According to a collision-limit estimate on ωB97M-V//PBE0-D3(BJ), the gas-phase reaction GaMe2(GeH3) → GaMe2 + GeH3 (remark: not checked against measurements) has an upper bound on log10(k∞/s⁻¹) at 200 °C of -13.6, an upper bound on log10(k∞/s⁻¹) at 300 °C of -8.3 and an upper bound on log10(k∞/s⁻¹) at 400 °C of -4.6.
According to GGA-PBEsol, the band of the Si-O stretch of OH bonded to Si (mixed with the bend of OH bonded to Si; the higher in wavenumber of 2 such; one mode per cell) at the reacting site before the step O-SiHCl2* + H2O → O-SiHCl(OH)* + HCl (earlier: SiHCl3 binds at O-H and loses Cl as HCl) on amorphous SiO2 with a surface OH density of 4.1 nm⁻² (slab model with a cell area of 1.5 nm²) (remark: one small patch, and a learned potential made the glass) has a mean length of the bonds involved in the stretch of 1.599 Å.
According to a collision-limit estimate on ωB97M(2)//PBE0-D3(BJ), the gas-phase reaction PCl2Br → PCl2 + Br (remark: not checked against measurements) has an upper bound on log10(k∞/s⁻¹) at 200 °C of -11.8, an upper bound on log10(k∞/s⁻¹) at 300 °C of -6.9 and an upper bound on log10(k∞/s⁻¹) at 400 °C of -3.4.
According to r²SCAN ΔSCF on r²SCAN+rVV10 geometries, an O atom (in CO2; bonded to C) of reacted CO2 (inserted into a surface Si-Si bond) on hydrogen-passivated Si(100)-2×1 surface with a single H on every dimer atom (coverage = 0.85/nm2) (remark: not checked against measurements; other products may be lower; less sure, as electrons probably drifted into a level that the hole pulls down) has an O 1s XPS chemical shift referenced to the O atom bonded to C in the free CO2 molecule of -5.76 eV and a core-hole screening part of the O 1s CLS relative to O bonded to C in an isolated CO2 molecule of -3.43 eV.
At the B2GP-PLYP-D3(BJ)//ωB97X-D3(BJ) level, gaseous Pt(C2H4)(CO)3 (name: tricarbonyl(ethylene)platinum) (remark: not checked against measurements) shows a vertical ionization energy of 8.73 eV, an IP_ad of 7.93 eV, an adiabatic electron affinity for forming the anion as weakly bound fragments of 1.02 eV and a VDE of the anion (dissociated into weakly bound fragments) of 1.45 eV.
At the RPBE on r²SCAN geometries level, Pd substituting for Nb at the unstable stacking fault for 1/2[1-11] slip on (110) in Nb (No. 229) (remark: not checked against measurements) shows a ΔE_seg (site adjacent to the fault plane, nearest position, negative = segregation favored) of 0.164 eV and an E_seg at the most stable site near the fault, negative for binding of 0.056 eV.
At the harmonic transition-state theory on rev-vdW-DF2 level, the loss of one H atom from adsorbed CH3CH(CH2)NC to the Ni(111) surface, leaving CH3C(CH2)NC* and H* (remark: this method missed its lab check on barriers) shows a log₁₀ of the forward rate constant k_f (s⁻¹) at 200 °C of 8.3, a log₁₀ of the forward rate constant k_f (s⁻¹) at 300 °C of 9.0, a log₁₀ of the forward rate constant k_f (s⁻¹) at 400 °C of 9.5 and a log10 k_b (s⁻¹ per site, unit coverages) at 300 °C of 5.7.
At the r²SCAN+rVV10 level, the polar o-phase of HfO2 (Pca2₁) (epitaxially strained to the (101) plane of the polar phase at +1% biaxial strain, in its own lowest-energy orientation) (remark: not checked against measurements) shows a smallest pseudocubic lattice constant of 5.033 Å, an intermediate pseudo-cubic cell parameter of 5.069 Å and a longest pseudocubic axis of 5.253 Å.
At the HSE06 on r²SCAN geometries level, an O atom (bonded to 2 In and 1 Ga at 1.83 to 2.18 Å) in InGaZnO4 in a low-density amorphous state at 5.53 g/cm³ (quenched structure 7, no defects) (remark: such values missed their lab check; a learned potential made the glass) shows a C_Q(¹⁷O) of 4.65 MHz.
At the r²SCAN+rVV10 level, Pca2₁ ZrO2 with 18.8% Tm on cation sites, compensated by vacancies on 4.69% of O sites (cell and ions relaxed to zero stress, single Zr26Tm6O61 SQS cell) (remark: the polar phase is strongly distorted) shows a volume per cation of 34.49 Å³ and a mean polar displacement of the anions from their fluorite sites of 0.169 Å.
At the r²SCAN level, bcc V (remark: not checked against measurements) shows a spin-summed Fermi surface area of 86.8 Å⁻², a ⟨v_F⟩ of 4.84 ×10⁵ m/s and a DOS at E_F of 1.67 states/(eV atom).
According to GGA-PBEsol, S substituting for Si at the coincidence interface of tetragonal MoSi2(110) with N-terminated wurtzite AlN(000-1) (areal solute density 1/0.71 nm⁻², commensurate 4:9 surface cells, θ = 0.1°, ε(AlN) = -2.8%, -3.1%) (remark: not checked against measurements; an idealized interface, with no sites tried inside the AlN) has a minimum segregation energy over all sites, relative to a substitutional site in bulk MoSi2 (negative if bound) of -1.16 eV.
According to ωB97M-V/SMD//B3LYP-D4, the second intermediate in the aqueous cleavage of the In-O bond of [In(OH)3-OSi(OH)3]⁻ (a cluster model of a silicate of In) by H2O2 (keeping its O-O bond) (3 further explicit waters, etchant at 1 mol/L, a path on which the metal first binds the new group; at this point: with the bond whole and a new group other than water on the metal) has a WBI of the In–O bond to the leaving group of 0.23, an IAO-derived charge of the indium center of 1.56 e and a leaving O atom charge (IAO) of -0.89 e.
At the harmonic transition-state theory on rev-vdW-DF2 level, the reaction Al(CH2CHCH2)(N(CH3)2)2* → Al(N(CH3)2)2* + CH2CHCH2* on Al/Rh-terminated RhAl(110) (remark: this method missed its lab check on barriers) shows a log₁₀ of the forward rate constant k_f (s⁻¹) at 200 °C of 6.2, a log₁₀ of the forward rate constant k_f (s⁻¹) at 300 °C of 7.5, a log₁₀ of the forward rate constant k_f (s⁻¹) at 400 °C of 8.4, a log10 k_b (s⁻¹ per site, unit coverages) at 300 °C of 3.2 and a log10 of the reactive uptake coefficient per gas-surface collision at T = 300 °C of 0.0.
According to transition-state theory on optB88-vdW//r²SCAN+rVV10, the reaction RuO4 → RuO3* + O* at a full inhibitor layer of diethyl sulfide (bound by Et2S → C4H9S* + ½ H2; 2.7 per nm²), less one molecule per cell, on bare copper(111) (at a gas pressure of 10 Pa, in a 1.48 nm² simulation cell) (remark: not checked against measurements; with estimated vibrations) has an Arrhenius activation energy for reaction from the adsorbed state (250 °C) of 0.87 eV, a common logarithm of the forward reaction rate coefficient (per second, from the adsorbed state) at 250 °C of 4.8, a log10 of the backward rate constant (s⁻¹) at 250 °C of 9.8 and a log10 of the forward turnover frequency in s⁻¹ at 250 °C, neglecting the reverse reaction of 4.1.
According to r²SCAN with HSE06 band edges, Co on the Al site in alpha-Al2O3 (remark: less sure for a partly filled d or f shell; the host's gap may be too narrow; this method missed its lab check) has a (0/+1) thermodynamic transition level above the valence band edge of 1.61 eV, a (0/+1) thermodynamic transition level below the conduction band edge of 6.50 eV, a (−1/0) thermodynamic transition level above the valence band edge of 3.98 eV, a (−1/0) thermodynamic transition level below the conduction band edge of 4.13 eV, a (−2/−1) thermodynamic transition level above the valence band edge of 6.76 eV and a (−2/−1) thermodynamic transition level below the conduction band edge of 1.35 eV.